Calculated properties

Within vdW-DF-C09, As4S5 (No. 4) (remark: doubtful: it includes the strain energy of another functional's geometry) is found to have an enthalpy of formation of -0.21 eV/atom.
Co2P2SSe (No. 4) was studied in HSE06 hybrid DFT (remark: doubtful), where its hole effective mass (harmonic mean over directions) equals 0.321 m0.
Within DFT-LDA, AsNbP (No. 129) (keeping the HfAsP lattice) is found to have a computed band gap Eg of 0.00 eV.
Within GGA-PBEsol, Si2CN4 (Aea2) is found to have a cell volume per atom of 13.4 Å³ per atom.
Within GGA-PBEsol, spinel Hf3N4 (remark: doubtful) is found to have a mean clamped-ion dielectric constant of 9.500 and a n_avg (long-wavelength limit, mean over directions) of 3.082.
AgC2Cs (No. 123) was studied in B3LYP+SOC, where its G_VRH equals 10.31 GPa, its E_VRH equals 26.69 GPa, its elastic tensor component C11 equals 20.27 GPa, its elastic tensor component C12 equals 9.13 GPa, its elastic tensor component C13 equals 1.07 GPa and its elastic tensor component C33 equals 201.1 GPa.
Within HSE06 hybrid DFT, ordered Mn2Ga0.5Al0.5 (No. 65) (biaxial ε∥ = -1.2%, (001) plane) is found to have a density of states N(E) averaged over approximately EF ± 0.2 eV of 0.557 states/eV per atom, a strain-induced change in total energy of 4.914 meV/atom and an average of the two in-plane principal stresses (tension taken as positive) of -5.994 GPa.
Al3FeTi2 (No. 166) was studied in PET-OMat-S (machine-learned potential), where its Γ-point frequency of the computational cell's topmost phonon branch equals 528.1 cm^-1.